Computed values

## orthorhombic Zr2TiGeO8 (space group Cmm2), neutral Ge antisite on the Zr site (site 1 of 2), 24-atom host supercell, chemical potentials taken from the elemental phases
HSE06 results
formation energy: 6.18 eV

## trigonal Mg2Zr4CN (space group P-3m1), neutral interstitial Mg, 32-atom host supercell, chemical potentials taken from the elemental phases
PET-OMAD-S (machine-learned potential) results
formation energy: 1.83 eV

## monoclinic SrPd6In6 (space group C2/m), neutral interstitial Pd, 26-atom host supercell, chemical potentials taken from the elemental phases
vdW-DF2 results
remark: doubtful: it includes the strain energy of another functional's geometry
formation energy: 2.07 eV

## monoclinic Rb2Cd2SSe2 (space group C2/m), neutral vacant Cd site, 28-atom host supercell, chemical potentials taken from the elemental phases
PBEsol results
remark: doubtful
formation energy: 3.15 eV

## rhombohedral In2Ga2PSb3 (space group R-3m), neutral interstitial In, 32-atom host supercell, chemical potentials taken from the elemental phases
r2SCAN results
remark: doubtful
formation energy: 0.59 eV

## orthorhombic TiNbW2Al12 (space group Pmmm), neutral Ti antisite on the Al site (site 4 of 6), 32-atom host supercell, chemical potentials taken from the elemental phases
PET-OMat-S (machine-learned potential) results
formation energy: 0.28 eV

## trigonal Ga5Al3N6As2 (space group P3m1), neutral vacant N site (site 3 of 6), 48-atom host supercell, chemical potentials taken from the elemental phases
r2SCAN results
formation energy: 1.34 eV

## Be3Nb (space group R-3m), neutral Nb vacancy (16-fold site), 48-atom cell, Nb-rich
LDA results
remark: doubtful: it includes the strain energy of another functional's geometry
formation energy: 3.98 eV

## tetragonal TiCu2Al (space group P4mm), neutral vacant Ti site (site 3 of 3), 48-atom host supercell, chemical potentials taken from the elemental phases
PBEsol results
formation energy: 3.04 eV

## CaMnF6 (space group R-3), neutral Mn interstitial, 32-atom cell, from the pure elements
PBEsol results
formation energy: -0.62 eV

## CaFe2Al3 (space group Cmcm), neutral Al vacancy (8-fold site), 24-atom cell, from the pure elements
MACE-MPA-0 (machine-learned potential) results
formation energy: 2.01 eV

## tetragonal Pd6NiAg (space group P4/mmm), neutral Ag antisite on the Pd site (next to 4 Ag and 8 Pd), 32-atom host supercell, chemical potentials taken from the elemental phases
SevenNet-0 (machine-learned potential) results
formation energy: -0.08 eV

## ScCoIn5 (space group P4/mmm), neutral In vacancy (11-fold site), 28-atom cell, from the pure elements
MACE-MPA-0 (machine-learned potential) results
formation energy: 0.83 eV

## rhombohedral Ti3Nb2Al2C3 (space group R3m), neutral vacant C site (site 1 of 3), 40-atom host supercell, chemical potentials taken from the elemental phases
r2SCAN results
formation energy: 2.62 eV

## monoclinic Ag3Al5 (space group P2/m), neutral vacant Al site (next to 4 Ag and 8 Al), silver-rich, 32 atoms/cell
LDA results
remark: doubtful: it includes the strain energy of another functional's geometry
formation energy: 0.78 eV

## triclinic Al2PAs (space group P1), neutral H interstitial, 32-atom host supercell, chemical potentials taken from the elemental phases
rSCAN results
remark: doubtful: it includes the strain energy of another functional's geometry
formation energy: 2.20 eV

## hexagonal Ba5Al5Si (space group P-6m2), neutral vacant Ba site (16-fold site), 44-atom host supercell, chemical potentials taken from the elemental phases
OFR2 results
remark: doubtful: it includes the strain energy of another functional's geometry
formation energy: 1.47 eV

## orthorhombic Cd2HgZnSe4 (space group Amm2), neutral vacant Hg site, 32-atom host supercell, chemical potentials taken from the elemental phases
PBEsol results
formation energy: 2.14 eV

## orthorhombic AuCu4Sn3 (space group Pmm2), neutral vacant Sn site (site 1 of 3), 32-atom host supercell, chemical potentials taken from the elemental phases
AM05 results
remark: doubtful: it includes the strain energy of another functional's geometry
formation energy: 2.30 eV

## rhombohedral CaAl2As2 (space group R-3m), neutral vacant Ca site, 65-atom host supercell, chemical potentials taken from the elemental phases
r2SCAN results
remark: doubtful
formation energy: 3.30 eV

## monoclinic Ta6Nb2CN3 (space group P2/m), neutral vacant N site (site 1 of 3), 24-atom host supercell, chemical potentials taken from the elemental phases
PET-OMAD-S (machine-learned potential) results
formation energy: 2.81 eV

## monoclinic Hf2Pt2Se5Te3 (space group Pm), neutral vacant Te site (site 3 of 3), 24-atom host supercell, chemical potentials taken from the elemental phases
SevenNet-l3i5 (machine-learned potential) results
remark: doubtful: it includes the strain energy of another functional's geometry
formation energy: 1.15 eV

## monoclinic GaSi3C3N (space group Pm), neutral vacant C site (site 3 of 3), 32-atom host supercell, chemical potentials taken from the elemental phases
LDA results
remark: doubtful: it includes the strain energy of another functional's geometry
formation energy: 4.80 eV

## monoclinic BaCaN4 (space group C2), neutral vacant Ca site, 24-atom host supercell, chemical potentials taken from the elemental phases
LDA results
remark: doubtful: it includes the strain energy of another functional's geometry
formation energy: 3.94 eV